formula; system; theory; remark; result
α-cristobalite SiO2(101) with a single-silanol density of 4.9 nm⁻²; reaction O-H* + TiCp(NMe2)3 → O-Ti(C5H5)(NMe2)2* + HNMe2 (first ligand exchange), simulation box cross-sectional area: 1.63 nm2; r2SCAN+rVV10; the saddle covers only a later part of the step; "zero-point correction to the activation barrier (from the start of the path) 0.00 eV; zero-point energy of the transition state relative to that of the isolated reactants 0.07 eV"
β-Si3N4(0001) surface with 6.0 NH2 and 6.0 NH groups per nm²; "etch step (*N)2GeF2 + HF(g) → (*N)GeF3···*NH (HF adding across the Ge-N back bond; once the site has reacted with 1 HF; Ge in place of the reacting Si atom; the site also has a dative bond to *NH2), periodic surface cell, 1.50 nm² in area"; r2SCAN+rVV10; -; "zero-point correction to the activation barrier from the adsorbed state -0.05 eV; zero-point correction to the apparent activation barrier, measured from the separated reactants 0.01 eV; ZPE contribution to the adsorption energy of the unreacted adsorbed state 0.05 eV; zero-point energy correction to the reaction energy, from separated reactants to product 0.14 eV"